Calculated properties

In3Al2AsSb4 [C2], Si substituting for Sb (site 3 of 4), 1 in 12 / DFT-r2SCAN / ΔE_sub: 1.37 eV
LaYGa2 [I4/mmm] / MGGAC / calculated band gap: 0.00 eV
La2MnCo3As4 [P-4m2] / DFT-r2SCAN (remark: not the ground state) / D(E) averaged from about 0.4 eV below to about 0.4 eV above EF: 0.487 states/eV per atom / near-EF spin polarization: -25.76 % / maximum spin magnetic moment on a single atom: 3.920 μB
rock-salt SnAs [Fm-3m], (110) face, 16.2 Å film / DFT-r2SCAN / E_surf: 0.54 J/m²
TiNb7Al4C4 [P3m1] / DFT-PBEsol / D(E) averaged from about 0.4 eV below to about 0.4 eV above EF: 0.373 states/eV per atom
ZrTi2Mn [P4/mmm], (110) surface, 8.5 Å film / TASK / D(E) averaged from about 0.2 eV below to about 0.2 eV above EF: 0.912 states/eV per atom
YS2 [P21/c], (001) surface, 11.6 Å film / DFT-PBEsol / E_surf: 0.88 J/m²
ordered InP0.75Sb0.25 [P1], Va_{In}[0] defect (site 3 of 4), 32-atom cell, from the pure elements / r2SCAN+D3(BJ) / defect formation enthalpy ΔHf: 2.67 eV
Rb2KVOF5 [I4mm] / DD-RSH-CAM (remark: doubtful) / calculated widest gap in the density of states around EF: 9.287 eV
RhPt9Ni2 [P4/mmm], Cu_{Ni} defect, 1 in 8 / DFT-PBEsol / ΔE_sub: -0.17 eV
kesterite-type Cu2ZnGeTe4, vanadium incorporated on the germanium sublattice, 1 in 4 / N12 (remark: doubtful: the moment doesn't fit the electron count, so bands are partly filled on this k-mesh) / net spin magnetization integrated over the cell: 1.185 μB / maximum spin magnetic moment on a single atom: 1.505 μB
Pd2AsSe [P21/c] / optB88-vdW / D(E) averaged from about 0.4 eV below to about 0.4 eV above EF: 0.484 states/eV per atom
Mo3N2 [R-3c], (10-11) face, 8.3 Å film / HSE03 / workfunction: 4.08 eV
Ti2VSi3 [Amm2], (010) face, 3.7 Å film / PET-OMat-S (machine-learned potential) / E_surf: 2.02 J/m²
CdSn5O6 [Pm], two-dimensional (2D) nanosheet, 2 layers / r2SCAN+D3(BJ) / average nearest-neighbor distance: 2.163 Å / distance between the outermost atomic planes: 7.122 Å / mean interlayer spacing ⟨d⟩: 4.765 Å
YSc5Rh3Pd3 [Imm2] / DFT-r2SCAN / mean atomic volume: 17.8 A^3/atom
V6RhGa [Pm-3], neutral Ga vacancy, 32-atom cell / DFT-HSE06 / D(E) averaged from about 0.4 eV below to about 0.4 eV above EF: 0.717 states/eV per atom
BaAg2SnS2Se2 [C2], (100) surface, 4.1 Å film / DFT-HSE06 / IP: 6.23 eV
RuCu2O5 [C2/m], Cu_{Ru}[0] defect, 32-atom cell, from the pure elements / vdW-DF-cx (remark: doubtful: it includes the strain energy of another functional's geometry) / defect formation enthalpy ΔHf: 3.92 eV
SnPbGe4Si10 [Amm2] / DFT-HSE06 / mean Pb–neighbor distance (4 nearest neighbors): 2.607 Å
SiSn [P-3m1], (10-10) surface, 11.0 Å film, hydrogen-capped / DFT-HSE06 / film thickness t between the outermost non-hydrogen atom centers: 9.734 Å / smallest separation between two non-hydrogen atoms: 2.334 Å
HgGeS, thin film exposing the (11-20) face, about 9 Å thick / DFT-HSE06 (remark: doubtful: this k-mesh is coarse for a metal) / EA: 4.22 eV
Nb5Si3 [P63/mcm], Li_{Si} defect, 1 in 12 / DFT-r2SCAN / D(E) averaged from about 0.4 eV below to about 0.4 eV above EF: 0.608 states/eV per atom
HfTi2SiO8 [Imm2], (010) surface, 9.7 Å film / N12-SX / EA: 5.09 eV